[r2SCAN] 1L α-In2Se3, at +4% biaxial strain, in a form with both metals fourfold, on the polar form's lattice (remark: not checked against measurements): E − E_polar = 130.88 meV per 5-atom cell
[r²SCAN+rVV10] AlGaSe2Te in a single α-In2Se3-type layer with bottom-up stacking Se, Al, Te, Ga, Se, the polar form is the one with its fourfold metal below, in a form with sixfold metals and the middle anion off-centre, on its own relaxed lattice (remark: not checked against measurements; rough, as the gap is nearly or fully closed; the gap closes away from the polar form, so it's sensitive to the k-mesh; the polar form is unstable): E − E_polar = -137.24 meV per 5-atom cell
[r²SCAN+rVV10] an α-In2Se3-type monolayer of AlInSe3 (Se-Al-Se-In-Se from the bottom), the polar form is the one with its fourfold metal below, in a form with the polarity reversed, on its own relaxed lattice (remark: not checked against measurements): E − E_polar = 171.83 meV per 5-atom cell
[PBEsol] AlInS2Se in a single α-In2Se3-type layer with bottom-up stacking S, Al, Se, In, S, AbBaC stacking (polar) at the polar form's lattice, energy zero at the polar form with the 4-fold metal below (remark: not checked against measurements): E − E_polar = -12.89 meV per 5-atom cell
[PBEsol] an α-In2Se3-type monolayer of AlInSe2Te (Se-Al-Te-In-Se from the bottom), the polar form is the one with its fourfold metal below, in a form with sixfold metals and the middle anion centred (AbCaB), on its own relaxed lattice (remark: not checked against measurements; rough, as the gap is nearly or fully closed; the gap closes away from the polar form, so it's sensitive to the k-mesh; the polar form is unstable): E − E_polar = -177.56 meV per 5-atom cell
[r²SCAN+rVV10] GaInSSe2 in a single α-In2Se3-type layer with bottom-up stacking Se, Ga, S, In, Se, AbCaB form (two octahedral metals, centred middle anion), relaxed in-plane lattice, vs. polar form with the bottom metal fourfold (remark: not checked against measurements): E − E_polar = 637.13 meV per 5-atom cell
[HSE06 on r²SCAN+rVV10 geometries] an α-In2Se3-type monolayer of AlInSSe2 (Se-Al-S-In-Se from the bottom), the polar form is the one with its fourfold metal below, in the reversed form with its fourfold metal above, on the polar form's lattice (remark: not checked against measurements): E − E_polar = 283.50 meV per 5-atom cell, electrostatic potential difference (top vacuum minus bottom vacuum) = 1.801 V
[r2SCAN] α-In2Se3-type monolayer AlInTe3 (Te-Al-Te-In-Te, bottom to top), reversed state with the fourfold cation uppermost, in-plane lattice held at the polar value, polar state having the fourfold cation beneath (remark: not checked against measurements): E − E_polar = 74.60 meV per 5-atom cell, electrostatic potential difference (top vacuum minus bottom vacuum) = 1.172 V